Relaxed structures from a DFT study of interstitial Li at the As core of the perfect 60° dislocation in GaAs (F-43m)

They can include metastable forms and reference structures, such as a clean host or a free molecule. Learned potentials proposed many of the starting structures, and made any amorphous part.

The defect in the dipole's cell (As288Ga288Li, charge +3), relaxed in r2SCAN:
577
Lattice="18.9511 -19.7375 -0.8986 22.6495 19.7375 0.508 0 0 16.0337" pbc="T T T"
As 24.825 -0.43 -0.223
As 23.017 -3.702 0.011
Ga 18.337 -2.871 -0.009
Ga 25.328 -2.867 0.016
Ga 23.187 -6.167 0.14
As 16.093 -3.743 0.073
As 20.642 -16.854 0.209
Ga 23.021 -16.016 0.206
As 23.19 -13.551 0.237
As 25.609 -10.268 0.232
Ga 20.933 -9.447 0.221
As 20.877 -6.985 0.16
As 27.961 -6.916 0.209
Ga 16.271 -6.189 0.215
As 30.34 -3.434 0.192
Ga 16.119 -16.036 0.264
As 16.278 -13.581 0.326
Ga 25.553 -12.757 0.254
Ga 18.581 -12.737 0.264
As 18.627 -10.279 0.265
Ga 27.956 -9.434 0.274
Ga 30.303 -5.99 0.275
Ga 14.07 -9.48 0.377
As 14.011 -7.051 0.376
As 11.786 -10.288 0.511
Ga 11.643 -3.056 0.474
Ga 32.877 -2.741 0.495
As 11.174 -0.627 0.497
Ga 9.471 -6.374 0.623
As 7.159 -7.048 0.725
As 40.427 -0.432 0.663
As 33.503 -0.319 0.74
Ga 35.91 0.442 0.693
As 9.459 -3.988 0.755
As 36.458 2.867 0.838
Ga 5.178 -2.849 0.872
Ga 1.195 0.447 1.045
Ga 32.142 3.969 1.008
Ga 34.446 7.043 0.96
As 5.712 -0.43 1.069
Ga 8.126 0.353 1.086
As 8.821 2.758 1.145
As 32.133 6.357 1.065
As 29.906 3.11 1.151
Ga 27.565 7.077 1.244
Ga 29.814 10.28 1.164
Ga 11.352 3.487 1.3
As 11.314 6.023 1.264
Ga 13.655 6.936 1.338
As 13.659 9.453 1.281
As 27.522 9.498 1.259
Ga 25.333 13.595 1.338
Ga 25.454 3.745 1.421
As 18.411 6.163 1.416
As 25.315 6.19 1.359
Ga 20.717 6.99 1.409
As 20.672 9.451 1.379
Ga 16.004 10.277 1.353
Ga 22.975 10.287 1.352
As 23.031 12.745 1.379
As 16.065 12.764 1.357
Ga 18.424 13.56 1.397
As 25.512 16.049 1.417
As 16.264 2.853 1.479
As 23.215 2.863 1.514
Ga 18.57 3.7 1.504
As 18.623 16.025 1.459
Ga 20.994 16.867 1.463
As 14.476 -0.516 1.614
Ga 16.711 0.414 1.688
Ga 23.625 0.423 1.738
As 21.363 -0.433 1.753
As 28.276 -0.358 1.778
As 19.518 -3.708 2.017
Ga 21.8 -2.875 1.983
As 26.608 -3.653 2.065
Ga 14.952 -2.925 2.069
Ga 28.954 -2.77 2.124
Ga 30.271 0.901 2.07
Ga 19.532 -16.018 2.219
Ga 22.041 -12.727 2.24
As 22.096 -10.261 2.228
Ga 24.427 -9.447 2.225
As 17.422 -7.005 2.221
As 24.392 -6.971 2.161
Ga 19.704 -6.165 2.154
Ga 26.721 -6.134 2.188
As 17.198 -16.883 2.257
As 19.711 -13.559 2.262
Ga 15.183 -12.728 2.34
As 29.118 -10.308 2.3
Ga 17.488 -9.456 2.272
As 31.478 -6.883 2.311
As 15.202 -10.291 2.368
Ga 12.877 -6.284 2.408
As 12.779 -3.868 2.417
Ga 10.641 -9.524 2.537
Ga 33.855 -6.121 2.456
As 34.016 -3.636 2.507
As 10.615 -7.124 2.597
Ga 36.449 -2.862 2.568
As 36.97 -0.43 2.687
Ga 39.348 0.42 2.674
Ga 6.071 -6.205 2.753
Ga 8.45 -3.085 2.803
Ga 32.573 0.727 2.788
As 6.154 -3.773 2.857
Ga 35.462 3.79 2.859
As 35.542 6.212 2.945
As 2.272 -0.407 3.043
As 33.173 3.084 2.983
As 9.039 -0.72 3.107
Ga 4.647 0.448 3.074
As 5.2 2.873 3.108
Ga 7.646 3.635 3.143
Ga 30.999 7.116 3.091
As 30.966 9.517 3.147
Ga 28.768 3.906 3.171
As 7.758 6.122 3.165
As 28.72 6.313 3.232
Ga 10.136 6.906 3.246
As 12.671 2.724 3.331
As 24.113 9.46 3.349
Ga 12.489 10.326 3.264
Ga 26.394 10.308 3.279
As 26.425 12.745 3.328
As 26.603 2.915 3.432
Ga 14.995 3.652 3.439
As 14.882 6.133 3.364
As 21.885 6.165 3.419
Ga 17.21 6.975 3.406
Ga 24.165 7.01 3.366
As 17.181 9.45 3.366
Ga 19.51 10.269 3.382
As 19.573 12.735 3.399
Ga 21.901 13.569 3.392
Ga 24.435 16.896 3.435
Ga 13.149 0.264 3.481
As 19.773 2.865 3.533
Ga 22.05 3.709 3.504
As 22.101 16.029 3.458
As 17.911 -0.435 3.734
Ga 20.175 0.419 3.723
Ga 27.049 0.498 3.731
As 24.826 -0.429 3.784
As 23.018 -3.702 4.018
Ga 18.35 -2.871 4.004
Ga 25.328 -2.867 4.024
Ga 23.187 -6.167 4.148
As 16.109 -3.744 4.093
As 20.641 -16.854 4.217
Ga 23.019 -16.016 4.214
As 23.188 -13.551 4.245
As 25.608 -10.267 4.241
Ga 20.933 -9.447 4.229
As 20.878 -6.985 4.167
As 27.96 -6.915 4.218
Ga 16.276 -6.19 4.227
As 30.339 -3.434 4.201
Ga 16.12 -16.038 4.27
As 16.279 -13.583 4.331
Ga 25.552 -12.756 4.263
Ga 18.582 -12.738 4.271
As 18.628 -10.28 4.272
Ga 27.955 -9.432 4.284
Ga 30.303 -5.99 4.284
Ga 14.075 -9.489 4.39
As 14.022 -7.065 4.393
Ga 11.641 -3.012 4.416
As 11.13 -0.643 4.403
As 11.789 -10.29 4.52
Ga 32.877 -2.741 4.504
Ga 9.473 -6.37 4.626
As 7.161 -7.049 4.732
As 40.426 -0.431 4.671
As 33.504 -0.319 4.749
Ga 35.911 0.442 4.702
As 9.472 -3.988 4.754
As 36.459 2.867 4.846
Ga 5.164 -2.849 4.884
Ga 32.142 3.969 5.017
Ga 34.446 7.042 4.968
As 5.701 -0.432 5.081
Ga 1.193 0.447 5.052
Ga 8.116 0.35 5.079
As 32.133 6.356 5.073
As 8.817 2.755 5.15
As 29.906 3.109 5.159
Ga 29.815 10.281 5.172
Ga 11.352 3.469 5.29
As 11.314 6.013 5.268
Ga 13.652 6.933 5.343
Ga 27.565 7.077 5.253
As 13.658 9.451 5.289
As 27.523 9.498 5.268
Ga 25.329 13.593 5.347
Ga 25.455 3.745 5.43
As 18.408 6.159 5.423
As 25.316 6.19 5.367
Ga 20.714 6.987 5.418
As 20.67 9.449 5.387
Ga 16.003 10.275 5.361
Ga 22.973 10.285 5.36
As 23.027 12.743 5.388
As 16.065 12.763 5.365
Ga 18.423 13.559 5.404
As 25.501 16.047 5.428
As 16.258 2.845 5.483
As 23.217 2.863 5.524
Ga 18.564 3.695 5.511
As 18.622 16.025 5.466
Ga 20.994 16.867 5.47
As 14.452 -0.529 5.574
Ga 16.686 0.401 5.687
Ga 23.633 0.424 5.748
As 21.373 -0.433 5.765
As 28.273 -0.358 5.788
As 19.529 -3.709 6.028
Ga 21.809 -2.876 5.994
As 26.606 -3.653 6.074
Ga 14.936 -2.918 6.074
Ga 28.953 -2.77 6.133
Ga 30.27 0.9 6.079
Ga 19.532 -16.018 6.228
Ga 22.04 -12.727 6.249
As 22.095 -10.261 6.238
Ga 24.426 -9.447 6.235
As 17.429 -7.008 6.231
As 24.391 -6.971 6.17
Ga 19.709 -6.167 6.163
Ga 26.72 -6.133 6.198
As 17.198 -16.881 6.266
As 19.71 -13.558 6.272
Ga 15.186 -12.739 6.348
As 29.119 -10.312 6.307
Ga 17.491 -9.458 6.281
As 31.478 -6.884 6.319
As 15.21 -10.307 6.374
Ga 12.873 -6.273 6.407
As 12.754 -3.858 6.384
Ga 10.641 -9.525 6.545
Ga 33.855 -6.121 6.464
As 34.016 -3.636 6.516
As 10.615 -7.126 6.601
Ga 36.45 -2.862 6.577
As 36.971 -0.43 6.696
Ga 39.35 0.421 6.684
Ga 6.071 -6.206 6.758
Ga 8.454 -3.088 6.793
Ga 32.572 0.726 6.796
As 6.155 -3.775 6.861
Ga 35.462 3.788 6.867
As 33.172 3.083 6.991
As 35.542 6.209 6.953
As 9.044 -0.723 7.089
As 2.264 -0.408 7.053
Ga 4.636 0.447 7.08
As 5.199 2.871 7.115
Ga 7.645 3.633 7.146
Ga 30.999 7.115 7.099
Ga 28.768 3.905 7.18
As 7.758 6.121 7.173
As 28.719 6.312 7.24
Ga 10.137 6.901 7.249
As 30.966 9.516 7.154
As 12.669 2.716 7.329
Ga 12.489 10.324 7.272
Ga 26.393 10.307 7.286
As 26.424 12.744 7.335
Ga 13.141 0.252 7.446
As 26.603 2.914 7.441
Ga 14.992 3.648 7.442
As 14.88 6.13 7.37
As 21.884 6.164 7.427
Ga 17.208 6.972 7.413
Ga 24.164 7.009 7.374
As 17.18 9.448 7.374
As 24.112 9.459 7.358
Ga 19.508 10.267 7.391
As 19.571 12.734 7.407
Ga 21.897 13.568 7.4
Ga 24.425 16.895 7.444
As 19.771 2.863 7.54
Ga 22.048 3.708 7.511
As 22.094 16.028 7.467
As 17.911 -0.437 7.729
Ga 20.174 0.418 7.727
Ga 27.049 0.497 7.742
As 24.825 -0.429 7.797
As 23.018 -3.702 8.031
Ga 18.35 -2.872 8.006
Ga 25.328 -2.867 8.035
As 16.11 -3.747 8.09
As 20.642 -16.854 8.227
Ga 23.02 -16.017 8.222
As 25.608 -10.268 8.25
Ga 20.932 -9.447 8.239
As 20.877 -6.984 8.179
As 27.96 -6.917 8.226
Ga 16.277 -6.192 8.233
Ga 23.187 -6.167 8.159
As 30.339 -3.435 8.209
Ga 16.119 -16.036 8.282
As 16.278 -13.581 8.345
As 23.189 -13.551 8.254
Ga 25.553 -12.758 8.271
Ga 18.581 -12.736 8.282
As 18.627 -10.278 8.284
Ga 27.955 -9.435 8.292
Ga 30.303 -5.991 8.292
Ga 14.079 -9.503 8.388
As 14.028 -7.085 8.377
Ga 11.639 -3.015 8.389
As 11.128 -0.643 8.393
As 11.789 -10.293 8.526
Ga 32.877 -2.741 8.512
Ga 9.472 -6.372 8.628
As 7.159 -7.05 8.738
As 40.427 -0.432 8.682
Ga 35.91 0.442 8.71
As 9.47 -3.988 8.752
As 33.503 -0.319 8.757
Ga 5.159 -2.852 8.883
As 36.459 2.867 8.855
Ga 32.142 3.967 9.025
Ga 34.445 7.039 8.976
As 5.696 -0.435 9.084
Ga 8.111 0.344 9.053
Ga 1.195 0.447 9.064
As 32.132 6.354 9.081
As 8.815 2.747 9.155
As 29.905 3.108 9.167
Ga 29.814 10.279 9.179
Ga 11.348 3.465 9.283
As 11.314 6.01 9.274
Ga 13.652 6.93 9.349
Ga 27.564 7.075 9.261
As 13.658 9.449 9.297
As 27.521 9.496 9.275
Ga 25.453 3.744 9.439
As 18.407 6.158 9.431
As 25.314 6.189 9.375
Ga 20.713 6.986 9.426
As 20.669 9.448 9.395
Ga 16.003 10.274 9.369
Ga 22.972 10.284 9.368
As 23.025 12.742 9.396
As 16.064 12.762 9.374
Ga 18.423 13.559 9.414
Ga 25.327 13.592 9.353
As 25.497 16.046 9.433
As 16.258 2.843 9.488
As 23.214 2.862 9.532
Ga 18.562 3.694 9.517
As 18.622 16.025 9.476
Ga 20.994 16.867 9.482
As 14.467 -0.531 9.558
Ga 16.695 0.398 9.682
As 21.361 -0.433 9.777
As 28.275 -0.358 9.797
Ga 23.624 0.423 9.759
As 19.518 -3.707 10.039
Ga 21.801 -2.875 10.004
As 26.607 -3.654 10.083
Ga 14.956 -2.913 10.074
Ga 28.954 -2.771 10.142
Ga 30.271 0.9 10.088
Ga 19.532 -16.018 10.237
As 22.096 -10.261 10.246
Ga 24.427 -9.448 10.243
As 17.421 -7.003 10.244
As 24.392 -6.972 10.179
Ga 19.704 -6.164 10.175
Ga 26.721 -6.134 10.206
As 17.198 -16.882 10.276
As 19.71 -13.559 10.28
Ga 22.04 -12.727 10.257
As 29.12 -10.315 10.316
Ga 17.487 -9.454 10.292
As 31.477 -6.885 10.327
As 12.796 -3.919 10.312
Ga 15.183 -12.73 10.361
As 15.203 -10.294 10.391
Ga 12.884 -6.324 10.392
Ga 33.855 -6.122 10.473
As 34.016 -3.637 10.524
Ga 10.638 -9.53 10.551
As 10.612 -7.131 10.604
Ga 36.449 -2.862 10.585
As 36.97 -0.43 10.705
Ga 39.348 0.421 10.693
Ga 6.062 -6.217 10.763
Ga 8.426 -3.122 10.786
Ga 32.573 0.727 10.805
As 6.13 -3.786 10.866
Ga 35.462 3.789 10.876
As 33.172 3.083 11
As 35.542 6.211 10.962
As 8.952 -0.74 11.099
As 2.274 -0.408 11.065
Ga 4.65 0.446 11.093
As 5.201 2.872 11.124
Ga 30.997 7.112 11.107
Ga 7.646 3.629 11.151
Ga 28.767 3.904 11.188
As 7.759 6.117 11.181
As 28.718 6.31 11.249
As 30.963 9.513 11.162
As 12.669 2.738 11.337
Ga 10.138 6.896 11.257
Ga 12.489 10.323 11.279
Ga 26.39 10.303 11.294
As 26.417 12.739 11.342
Ga 13.193 0.306 11.422
As 26.602 2.913 11.449
Ga 15.001 3.654 11.449
As 14.882 6.133 11.378
As 21.882 6.162 11.435
Ga 17.211 6.974 11.421
Ga 24.162 7.007 11.383
As 17.181 9.449 11.383
As 24.109 9.457 11.366
Ga 19.509 10.268 11.399
As 19.573 12.734 11.416
Ga 21.9 13.568 11.41
As 19.768 2.863 11.548
Ga 22.046 3.706 11.52
As 22.1 16.029 11.477
Ga 24.433 16.895 11.455
As 17.887 -0.437 11.746
Ga 20.157 0.417 11.743
Ga 27.048 0.496 11.749
As 24.825 -0.43 11.804
As 23.017 -3.702 12.038
Ga 18.34 -2.87 12.022
Ga 25.328 -2.868 12.043
As 16.093 -3.736 12.108
As 11.143 -0.719 12.116
As 20.642 -16.854 12.235
Ga 23.021 -16.016 12.231
Ga 20.932 -9.447 12.247
As 20.877 -6.984 12.186
As 27.961 -6.917 12.234
Ga 16.269 -6.183 12.246
Ga 23.187 -6.167 12.167
As 30.339 -3.435 12.217
Ga 16.119 -16.036 12.29
As 23.189 -13.551 12.262
Ga 25.554 -12.759 12.278
Ga 18.581 -12.737 12.29
As 18.627 -10.279 12.291
As 25.609 -10.269 12.257
Ga 27.956 -9.435 12.299
Ga 30.303 -5.991 12.301
Ga 11.639 -3.127 12.26
As 16.278 -13.581 12.353
Ga 14.072 -9.484 12.41
As 14.013 -7.057 12.408
As 11.786 -10.289 12.536
Ga 32.877 -2.741 12.521
Ga 9.465 -6.383 12.632
As 7.154 -7.055 12.744
As 9.457 -3.997 12.749
As 40.427 -0.432 12.689
Ga 35.91 0.442 12.719
As 33.503 -0.319 12.766
Ga 5.17 -2.848 12.901
As 36.459 2.867 12.864
Ga 32.142 3.968 13.034
Ga 34.445 7.042 12.985
As 5.717 -0.431 13.102
Ga 1.195 0.447 13.071
Ga 8.143 0.355 13.114
As 32.132 6.356 13.09
As 8.822 2.757 13.167
As 29.905 3.109 13.176
Ga 29.812 10.275 13.187
Ga 11.354 3.464 13.305
As 11.318 6.009 13.286
Ga 27.563 7.074 13.269
As 13.659 9.45 13.305
As 27.52 9.495 13.284
Ga 25.453 3.743 13.447
As 18.406 6.157 13.44
As 25.314 6.189 13.384
Ga 13.655 6.933 13.359
Ga 20.714 6.985 13.434
As 20.67 9.448 13.404
Ga 16.004 10.276 13.378
Ga 22.973 10.284 13.377
As 23.028 12.743 13.406
As 16.065 12.763 13.382
Ga 18.424 13.56 13.422
Ga 25.331 13.593 13.364
As 25.506 16.047 13.447
As 16.253 2.845 13.501
As 23.214 2.862 13.54
Ga 18.562 3.692 13.527
As 18.623 16.025 13.484
Ga 20.995 16.867 13.489
As 14.388 -0.506 13.615
Ga 16.662 0.399 13.703
As 21.364 -0.434 13.781
As 28.275 -0.358 13.804
Ga 23.626 0.423 13.765
As 19.519 -3.707 14.046
Ga 21.801 -2.876 14.011
As 26.607 -3.654 14.091
Ga 14.92 -2.914 14.09
Ga 28.954 -2.771 14.15
Ga 30.271 0.901 14.095
Ga 19.532 -16.017 14.245
As 17.423 -7.005 14.248
As 24.392 -6.972 14.187
Ga 19.705 -6.165 14.181
Ga 26.721 -6.134 14.213
As 17.198 -16.881 14.283
As 19.711 -13.559 14.288
Ga 22.041 -12.727 14.266
As 22.096 -10.261 14.254
As 29.12 -10.312 14.323
Ga 17.488 -9.456 14.298
Ga 24.427 -9.448 14.251
As 31.478 -6.885 14.336
Li 11.758 -1.437 14.297
Ga 15.183 -12.731 14.368
As 15.204 -10.295 14.398
Ga 12.85 -6.286 14.424
As 12.721 -3.851 14.378
Ga 33.855 -6.121 14.481
As 34.016 -3.636 14.532
Ga 10.637 -9.529 14.561
As 10.596 -7.127 14.618
Ga 36.45 -2.862 14.593
As 36.97 -0.43 14.713
Ga 39.349 0.421 14.7
Ga 6.079 -6.203 14.774
Ga 8.478 -3.083 14.815
Ga 32.572 0.727 14.813
As 6.175 -3.767 14.875
Ga 35.461 3.789 14.884
As 33.172 3.084 15.009
As 35.541 6.212 14.971
As 9.075 -0.711 15.142
As 2.272 -0.407 15.071
Ga 4.646 0.448 15.099
As 5.202 2.873 15.133
Ga 30.998 7.114 15.116
Ga 7.648 3.633 15.167
Ga 28.767 3.905 15.197
As 7.759 6.121 15.19
As 30.962 9.515 15.171
As 28.718 6.311 15.257
Ga 10.137 6.9 15.266
Ga 12.489 10.324 15.288
Ga 26.396 10.31 15.303
As 12.678 2.762 15.372
As 14.886 6.143 15.39
As 21.885 6.164 15.444
Ga 17.215 6.979 15.431
Ga 24.164 7.01 15.391
As 17.183 9.453 15.391
As 24.114 9.461 15.375
Ga 19.511 10.27 15.408
As 19.574 12.736 15.424
As 26.43 12.749 15.352
Ga 21.901 13.569 15.418
As 26.602 2.914 15.458
Ga 15.012 3.669 15.467
Ga 22.048 3.708 15.528
As 22.1 16.029 15.485
Ga 24.432 16.896 15.463
Ga 13.231 0.354 15.608
As 19.77 2.864 15.557
As 17.891 -0.435 15.749
Ga 20.161 0.418 15.741
Ga 27.049 0.497 15.757
